Simulation summary

formula	symmetry	system	method	remark	result
MgY6Ru5	C2/m	-	r2SCAN+rVV10	-	density of states within about 0.4 eV of the Fermi energy 0.585 states/eV per atom
Ca4AuSnN2	Amm2	(010) surface, 3.5 Å film	DFT-HSE06	doubtful: the cells may differ in a second way, such as a distortion that only some of them made, so their differences needn't come from the stated change	electron work function 2.73 eV
orthorhombic ordered In0.6Ga0.4N	Imm2, #44	-	DSH	-	calculated largest spacing between adjacent energy levels near the Fermi level 1.298 eV; calculated energy separation between the highest filled and lowest empty states 1.298 eV
rhombohedral MgOY3	R-3m, #166	Cd_Mg defect, 1 in 7	DFT-PBEsol	-	substitution energy -0.71 eV
La2Au3AgAl4	P-4m2	neutral La vacancy, 30-atom cell	DFT-r2SCAN	-	average outward displacement of the defect's nearest neighbors -0.016 Å; maximum displacement of a host atom from its unrelaxed position 0.083 Å
RbKS	Pnma	(001) surface, 9.4 Å film	DFT-HSE06	-	specific surface energy 0.24 J m-2
tetragonal AsGaIn4P4	I-4m2, #119	-	DFT-r2SCAN	-	a-axis lattice constant 4.132 Å; unit-cell parameter c 29.41 Å
monoclinic AlAs5BGa3	Cm, #8	(010) surface, 5.8 Å film	mBEEF	-	valence band maximum below the vacuum level 5.50 eV